| compound | symmetry | system | theory | remark | formation energy [eV] |
|---|---|---|---|---|---|
| tetragonal ZrCo$_{2}$Si$_{2}$ (zirconium cobalt silicide) | I4/mmm | neutral $\mathrm{V_{Si}}$, Si-rich limit | r²SCAN | - | 3.82 |
| orthorhombic VRhAs (vanadium rhodium arsenide) | Pnma | neutral $\mathrm{Va_{As}}$, As-rich limit | r²SCAN | ends as Rh on As's site beside a vacancy of Rh | 3.37 |